## ordered Zr0.75Ti0.25Bi (P3m1)
SevenNet-l3i5 (machine-learned potential) results
remark: without LO-TO splitting
maximum zone-center phonon frequency (no LO-TO splitting): 204 cm⁻¹

## RbK2Cu3P2 (R-3m)
PBEsol results
remark: without LO-TO splitting
maximum zone-center phonon frequency (no LO-TO splitting): 374 cm⁻¹

## ZrIrCo4 (F-43m)
PET-OMat-S (machine-learned potential) results
remark: without LO-TO splitting
maximum zone-center phonon frequency (no LO-TO splitting): 333 cm⁻¹

## CaHfN2 (I41/amd)
PET-MAD-S 1.6 (machine-learned potential) results
remark: without LO-TO splitting
maximum zone-center phonon frequency (no LO-TO splitting): 561 cm⁻¹